First-principles data

Formula & Space group & System & Theory & Remark & Result \\
\hline
InAlN$_{2}$ & Cm & - & GGA-PBE & - & unit cell dimension a 11.01 Å; lattice parameter b 3.328 Å; lattice constant c 9.471 Å \\
Mg$_{5}$Se$_{2}$Te$_{3}$ & C2/m & Hg at the Mg position (site 3 of 3), 1 out of 15 & DFT-LDA & - & theoretical E$_{gap}$ (HOMO-LUMO) 0.000 eV \\
W$_{3}$Se$_{4}$S$_{2}$ & - & freestanding sheet & r²SCAN & - & EA 3.75 eV \\
Re$_{3}$MoS$_{5}$Se$_{3}$ & Pm & - & PBE+D3(BJ) & - & calculated density 8.042 g/cm³; average nearest-neighbor distance ⟨d$_{NN}$⟩ 2.420 Å; unit cell dimension a 5.614 Å; lattice parameter b 3.102 Å; lattice constant c 12.47 Å; β (conventional cell) 90.71 ° \\
RbKCl$_{2}$ & R-3m & - & GGA-PBEsol & - & V/N 32.5 A^3/atom \\
SrSi2 & P4332 & (001) surface, 6.5 Å film & WC & - & E$_{vac}$ − E$_{F}$ 3.18 eV \\
HfSnO$_{4}$ & Cmmm & - & GGA-PBEsol & - & theoretical band gap 2.31 eV \\
VTaC$_{2}$ & P4/mmm & (110) surface plane, 4.3-Å-thick slab & SevenNet-l3i5 (machine-learned potential) & - & γ$_{surf}$ 1.72 J/m² \\
SnTiSe$_{4}$ & - & freestanding sheet & GGA-PBE & - & E$_{vac}$ − E$_{F}$ 5.69 eV \\
manganese sulfide & R-3m & P at the S position, 1 out of 14 & GGA-PBEsol & doubtful & net μ$_{spin}$ per cell 0.000 μB; maximum spin magnetic moment on a single atom 3.991 μB \\
SnGeSi$_{4}$ & Imm2 & neutral Sn-on-Ge antisite defect, pure-element reservoirs, 30-atom supercell & SevenNet-l3i5 (machine-learned potential) & - & defect formation enthalpy ΔH$_{f}$ 0.51 eV \\
GaAlSbP & Cm & - & PBE+D3(BJ) & - & average electron effective mass 0.10 m_e \\